Formula, Symmetry, System, Functional, Remark, Result
tetragonal Cd2ZnSeTe2, I-4m2, -, PBE, -, volume 31.5 Å³/atom
rhombohedral potassium metaniobate, R3m, -, PBEsol, doubtful, hole mass (harmonic mean over directions) 1.586 m_e
NaH, Fm-3m, at 6 GPa, PBE, -, Poisson's ratio (Hill average) 0.237; longitudinal speed of sound in a polycrystal 6.947 km/s; transverse speed of sound in a polycrystal 4.076 km/s; elastic Debye temperature 591.5 K
cubic ordered Ta0.75Nb0.25, Fm-3m, -, PET-OMAD-S (machine-learned potential), -, volume 17.6 Å³/atom
dolomite-type MgCdC2O6, -, -, PBE, -, energy of mixing from CdCO3 and MgCO3 in the R-3c structure -5.077 meV/atom
tetragonal MoH2 (molybdenum dihydride), I4/mmm, on the lattice of TiH2, PET-MAD-S 1.6 (machine-learned potential), doubtful: it relaxed to a cell whose proportions differ from the given one's by over 8%, bulk modulus 185 GPa
Cr3Si, Pm-3n, -, PET-OMAD-S (machine-learned potential), -, bulk modulus 244 GPa
L12 HfRh3, -, -2.4% biaxial strain in the (001) plane, WC, -, density of states within about 0.2 eV of the Fermi level 0.842 states/eV per atom; mean Fermi velocity 4.516 10⁵ m/s